Calculated properties

Crystal & Case & Functional & Remark & Result \\
\hline
reaction Ru(EtCp)(dmpd)* → Ru(cyclo[C(CHCH3)CHCHCHCH])(dmpd)* + H* on Ru(0001) precovered with 7.5 NH per nm² & 1.59 nm² cell, dmpd: 2,4-dimethylpentadienyl & harmonic transition-state theory on optB88-vdW//rev-vdW-DF2 & the same calculation in rev-vdW-DF2 missed its lab check on clean surfaces' barriers; may be too fast, as any rise to the separated fragments isn't counted & log10 of the forward rate constant in s⁻¹ (200 °C) 3.4; log10 of the forward rate constant in s⁻¹ (300 °C) 5.0; log10 of the forward rate constant in s⁻¹ (400 °C) 6.0 \\
the reaction CC(CF3)O* → CF3CO* + C* on Rh(111) & - & harmonic transition-state theory on rev-vdW-DF2 & this method missed its lab check on barriers & log10 of the forward rate constant in s⁻¹ (200 °C) 5.9; log10 of the forward rate constant in s⁻¹ (300 °C) 7.2; log10 of the forward rate constant in s⁻¹ (400 °C) 8.1; log10 of the backward rate constant in s⁻¹ (300 °C, per site at unit coverages) 5.9 \\